{"formula": "N2H8AtCl", "sg": "#216", "case": "under 6 GPa", "xc": "DFT (PBEsol)", "εs": 6.9}
{"formula": "InBiTe2", "sg": "#160", "xc": "rSCAN", "atomic volume [Å^3/atom]": 35.5}
{"formula": "TiTaNbAl", "sg": "#216", "xc": "DFT (PBEsol)", "E_form [eV per atom]": -0.15}
{"formula": "Mg3InSc4Ni2", "sg": "#38", "xc": "HSE12s", "remark": "doubtful: the cell and its end members may not have kept one structure", "mixing energy relative to Mg2Sc2Ni and In2Sc2Ni in the I4/mmm structure [meV per atom]": -59.15}
{"formula": "LiIn2SbTe2", "sg": "#119", "case": "+1.5% equibiaxial strain in (110)", "xc": "DFT (r2SCAN)", "atomic volume [Å^3/atom]": 34.4}
{"formula": "ordered Sr0.5Ca0.5Ag2S2", "sg": "#12", "xc": "DFT (PBEsol)", "effective mass of electrons [m_0]": 0.14}
{"formula": "Pb2CuZnO4", "sg": "#123", "xc": "SevenNet-l3i5 (machine-learned potential)", "atomic volume [Å^3/atom]": 16.2}
{"formula": "InSiS3", "sg": "#162", "xc": "rVV10", "E_form [eV per atom]": -0.68}
{"formula": "ordered MgS0.2Te0.8", "sg": "#160", "xc": "HSE03+SOC", "calculated minimum direct energy gap [eV]": 2.259}
{"formula": "ordered Mg0.5Zn0.5S", "sg": "#122", "xc": "DFT (r2SCAN)", "mean κ_lat (T = 300 K) [W/(m K)]": 14.13, "lattice contribution to the thermal conductivity normal to the c axis at 300 K [W/(m K)]": 13.80, "lattice contribution to the c-axis thermal conductivity at 300 K [W/(m K)]": 14.79, "isotopically pure lattice thermal conductivity κ_pure at 300 K, averaged over x, y and z [W/(m K)]": 14.60}
{"formula": "Zr3SiC", "sg": "#221", "xc": "AM05", "E_form [eV per atom]": -0.52}
{"formula": "NiGeO3", "sg": "#148", "xc": "DFT (PBEsol)", "atomic volume [Å^3/atom]": 9.6}